Calculated properties

## gas-phase dissociative electron attachment e⁻ + AlMe2(hmds) → AlMe2 + hmds⁻, hmds: bis(trimethylsilyl)amido
r²SCAN-D4//ωB97X-D3(BJ) results
remark: not checked against measurements
thermodynamic threshold (T = 0 K): 2.14 eV

## gas-phase ion-pair formation e⁻ + Pt(OH)(hfac) → Pt(hfac)⁺ + OH⁻ + e⁻, hfac: hexafluoroacetylacetonato
B2GP-PLYP-D3(BJ)//ωB97X-D3(BJ) results
remark: not checked against measurements
thermodynamic threshold (T = 0 K): 9.89 eV

## gas-phase dissociative ionization e⁻ + AcOtBu → (CH3)3COC(O)CH2 + H⁺ + 2 e⁻, parent molecule: tert-butyl acetate
CCSD(T)//ωB97X-D3(BJ) results
thermodynamic threshold (T = 0 K): 17.80 eV

## electron-impact appearance of Co(CO)2(NO)⁺ from gaseous Co(CO)2(NO)(thf), with neutral THF and 2 e⁻ as co-products, thf: tetrahydrofuran
r²SCAN-D4//ωB97X-D3(BJ) results
remark: not checked against measurements
thermodynamic threshold (T = 0 K): 8.96 eV

## gas-phase dissociative ionization e⁻ + Pd(NH2)(hfac) → Pd(hfac) + NH2⁺ + 2 e⁻, hfac: hexafluoroacetylacetonato
ωB97M-V//ωB97X-D3(BJ) results
remark: not checked against measurements
thermodynamic threshold (T = 0 K): 13.05 eV

## gas-phase dissociative ionization e⁻ + Y(OH)(OiPr)2 → Y(OiPr)2⁺ + OH + 2 e⁻
B2GP-PLYP-D3(BJ)//ωB97X-D3(BJ) results
remark: not checked against measurements
thermodynamic threshold (T = 0 K): 10.55 eV

## the gas-phase dissociative ionization e⁻ + CoCp(thf) → Co(thf)⁺ + Cp + 2 e⁻, thf: tetrahydrofuran
r²SCAN-D4//ωB97X-D3(BJ) results
remark: not checked against measurements
thermodynamic threshold (T = 0 K): 9.40 eV

## gas-phase dissociative ionization e⁻ + GeCl3(NMe2) → GeCl3⁺ + NMe2 + 2 e⁻
CCSD(T)//ωB97X-D3(BJ) results
remark: not checked against measurements
thermodynamic threshold (T = 0 K): 11.69 eV

## gas-phase ion-pair formation e⁻ + Ru(acac)2(cod) → Ru(acac)(cod)⁺ + acac⁻ + e⁻, acac: acetylacetonato, cod: 1,5-cyclooctadiene
PBE0-D3(BJ)//ωB97X-D3(BJ) results
remark: not checked against measurements
thermodynamic threshold (T = 0 K): 6.43 eV

## gas-phase dissociative electron attachment e⁻ + Mg(NH2)(NHtBu) → Mg(NH2)⁻ + NHtBu
r²SCAN-D4//ωB97X-D3(BJ) results
remark: not checked against measurements
thermodynamic threshold (T = 0 K): 2.15 eV

## gas-phase dissociative ionization e⁻ + HNMe2 → NMe2⁺ (rearranged) + H + 2 e⁻, parent molecule: dimethylamine
ωB97M-V//ωB97X-D3(BJ) results
thermodynamic threshold (T = 0 K): 9.68 eV

## gas-phase ion-pair formation e⁻ + MgCpCl → MgCp⁺ + Cl⁻ + e⁻
B2GP-PLYP-D3(BJ)//ωB97X-D3(BJ) results
remark: not checked against measurements
thermodynamic threshold (T = 0 K): 7.91 eV

## the gas-phase dissociative ionization e⁻ + AlF3(PMe3) → AlF3 + PMe3⁺ + 2 e⁻
CCSD(T)//ωB97X-D3(BJ) results
remark: not checked against measurements
thermodynamic threshold (T = 0 K): 9.32 eV

## GeF4⁻ + H2O channel of dissociative attachment to GeF4(OH2) in the gas phase
CCSD(T)//ωB97X-D3(BJ) results
remark: not checked against measurements
thermodynamic threshold (T = 0 K): -0.98 eV

## gas-phase dissociative electron attachment e⁻ + Pt(OH)(Me-amd) → Pt(Me-amd)⁻ (rearranged) + OH, Me-amd: N,N'-dimethylacetamidinato
ωB97M-V//ωB97X-D3(BJ) results
remark: not checked against measurements
thermodynamic threshold (T = 0 K): 2.36 eV

## gas-phase dissociative electron attachment e⁻ + BCpMe2 → BMe2 + Cp⁻
r²SCAN-D4//ωB97X-D3(BJ) results
remark: not checked against measurements
thermodynamic threshold (T = 0 K): 1.68 eV

## gas-phase dissociative ionization W(CO)4(thf) + e⁻ → W(CO)4 + C4H8O⁺ + 2 e⁻, thf: tetrahydrofuran
PBE0-D3(BJ)//ωB97X-D3(BJ) results
remark: not checked against measurements
thermodynamic threshold (T = 0 K): 10.58 eV

## gas-phase dissociative electron attachment e⁻ + WOCl4(thf) → WCl4(thf)⁻ + O, thf: tetrahydrofuran
ωB97M-V//ωB97X-D3(BJ) results
remark: not checked against measurements; far from the other functionals
thermodynamic threshold (T = 0 K): 3.65 eV

## gas-phase dissociative ionization e⁻ + BH(NMe2) → BH + NMe2⁺ (rearranged) + 2 e⁻
PBE0-D3(BJ)//ωB97X-D3(BJ) results
remark: not checked against measurements
thermodynamic threshold (T = 0 K): 10.78 eV

## gas-phase ion-pair formation e⁻ + S(OtBu)2 → S(OtBu)⁻ + OtBu⁺ (rearranged) + e⁻
ωB97M-V//ωB97X-D3(BJ) results
remark: not checked against measurements
thermodynamic threshold (T = 0 K): 7.01 eV

## gas-phase dissociative ionization e⁻ + CrCp(CO)2(NO) → CrCp(CO)(NO)⁺ + CO + 2 e⁻
ωB97M-V//ωB97X-D3(BJ) results
remark: not checked against measurements; far from the other functionals; the double hybrid and the other functionals disagree; a ground state's spin is unsure; spin-contaminated
thermodynamic threshold (T = 0 K): 8.28 eV

## Br⁺ + AlBr2(thf) + 2 e⁻ channel of gas-phase electron-impact ionization of AlBr3(thf), thf: tetrahydrofuran
CCSD(T)//ωB97X-D3(BJ) results
remark: not checked against measurements
thermodynamic threshold (T = 0 K): 16.26 eV

## gas-phase dissociative ionization e⁻ + WCl5(NMe3) → WCl4(NMe3)⁺ + Cl + 2 e⁻
ωB97M-V//ωB97X-D3(BJ) results
remark: not checked against measurements
thermodynamic threshold (T = 0 K): 9.94 eV

## the gas-phase dissociative ionization e⁻ + Ru(CO)(tBu-dad) → Ru(tBu-dad) + CO⁺ + 2 e⁻, tBu-dad: 1,4-di-tert-butyl-1,4-diazabutadiene
r²SCAN-D4//ωB97X-D3(BJ) results
remark: not checked against measurements; a ground state's spin is unsure
thermodynamic threshold (T = 0 K): 16.55 eV

## gas-phase electron-impact dissociative ionization Co(CF3)(CO)3 + e⁻ → CO⁺ + Co(CF3)(CO)2 + 2e⁻
r²SCAN-D4//ωB97X-D3(BJ) results
remark: not checked against measurements; a ground state's spin is unsure
thermodynamic threshold (T = 0 K): 15.48 eV

## the gas-phase ion-pair formation e⁻ + TaCl4(SMe) → TaCl4⁺ + SMe⁻ + e⁻
CCSD(T)//ωB97X-D3(BJ) results
remark: not checked against measurements
thermodynamic threshold (T = 0 K): 8.12 eV

## gas-phase ion-pair formation e⁻ + Ti(OMe)4(SMe2) → Ti(OMe)3(SMe2)⁺ + OCH3⁻ + e⁻
ωB97M-V//ωB97X-D3(BJ) results
remark: not checked against measurements
thermodynamic threshold (T = 0 K): 7.40 eV

## the gas-phase dissociative electron attachment e⁻ + CoCp(vtms) → CoCp⁻ + SiMe3(vinyl), vtms: vinyltrimethylsilane
r²SCAN-D4//ωB97X-D3(BJ) results
remark: not checked against measurements; a structure keeps a stray imaginary mode
thermodynamic threshold (T = 0 K): 1.35 eV

## gas-phase dissociative ionization e⁻ + SiCl(NMe2) → SiCl + NMe2⁺ (rearranged) + 2 e⁻
ωB97M-V//ωB97X-D3(BJ) results
remark: not checked against measurements
thermodynamic threshold (T = 0 K): 9.83 eV

## gas-phase dissociative ionization e⁻ + SbMe2Ph → SbMePh⁺ + CH3 + 2 e⁻
CCSD(T)//ωB97X-D3(BJ) results
remark: not checked against measurements
thermodynamic threshold (T = 0 K): 9.53 eV

## gas-phase dissociative electron attachment e⁻ + Pt(MeCp)Me2(NH2) → PtMe2(NH2)⁻ + MeCp
PBE0-D3(BJ)//ωB97X-D3(BJ) results
remark: not checked against measurements
thermodynamic threshold (T = 0 K): 0.58 eV

## gas-phase dissociative electron attachment e⁻ + WCl5(OtBu) → WCl5⁻ + OtBu
B2GP-PLYP-D3(BJ)//ωB97X-D3(BJ) results
remark: not checked against measurements
thermodynamic threshold (T = 0 K): 0.12 eV